Simulation summary

According to TASK, H interstitial (H_i) near the interface, o-Hf0.5Zr0.5O2(100) on a-SiO2 (2.3 Å into the orthorhombic Hf0.5Zr0.5O2 from interface 1, bonded to 1 O at charge +1, bonded to 1 Si at charge -1) (remark: one site in one model; its depth differs with its charge; the same calculation in HSE06 missed its lab check) has a transition level above valence band of orthorhombic Hf0.5Zr0.5O2 (+1/-1) of 2.86 eV.